When Ag on Pb's site in Pb2ZrTiO6 (space group R3m) (on the 3a site with 9 O neighbours at a mean 2.77 Å) is calculated with r²SCAN (remark: the spin is unsure), the unpaired electron number in the q = +1 state is 0.0, the unpaired electron number in the q = 0 state is 1 and the unpaired electron number in the q = -1 state is 0.0.

When Pt on Ga's site in Ga7AlAs8 (space group F-43m) (an ordered alloy, on the 4a site with 4 As neighbours at a mean 2.46 Å) is calculated with r²SCAN (remark: the spin is unsure), the unpaired electron number in the q = 0 state is 1, the unpaired electron number in the q = -1 state is 2, the unpaired electron number in the q = -2 state is 1, the m_loc(Pt), q = 0, PAW-sphere projection is 0.28 μ_B, the m_loc(Pt), q = -1, PAW-sphere projection is 0.60 μ_B and the m_loc(Pt), q = -2, PAW-sphere projection is 0.33 μ_B.

When the Ni_Ga defect in luzonite Ga3AlAs4 (atomically ordered alloy) is calculated with r²SCAN, the unpaired electron number in the q = 0 state is 3, the unpaired electron number in the q = -1 state is 2, the unpaired electron number in the q = -2 state is 1, the m_loc(Ni), q = 0, PAW-sphere projection is 1.30 μ_B, the m_loc(Ni), q = -1, PAW-sphere projection is 1.21 μ_B and the m_loc(Ni), q = -2, PAW-sphere projection is 0.75 μ_B.